- LaCu$_{6}$Ge$_{2}$ [P4/mmm]: DFT-r2SCAN ω$_{p}$ 5.11 eV, root-mean-square Fermi velocity 6.64 ×10⁵ m/s, product of electrical resistivity ρ and carrier mean free path λ 13.3 ×10⁻¹⁶ Ω m², lowest plasma frequency ω$_{p}$ 4.94 eV, highest plasma frequency ω$_{p}$ in any direction 5.45 eV, ρλ along the most favorable axis 12.7 ×10⁻¹⁶ Ω m²